{"formula": "rutile TiO2", "sg": "P42/mnm", "case": "Ga on Ti's site next to interstitial H, charge -1, spin 1/2, about C1 symmetry, nucleus: Ti with 6 O at 1.95 to 2.04 Å, with the most spin", "xc": "HSE06 hybrid DFT", "remark": "hardly checked against measurements for such a metal; much of the isotropic part may be the PAW potential's error; the orbital term is left out, and may be large", "isotropic HFCC of titanium-47 [MHz]": 29.8}